- Ga1 La1 O1 Se2 (Pca2_1): r2SCAN average longitudinal optical (LO) phonon energy 35 meV
- O8 Se1 Te3 (P-1): r2SCAN+rVV10 and r2SCAN average longitudinal optical (LO) phonon energy 57 meV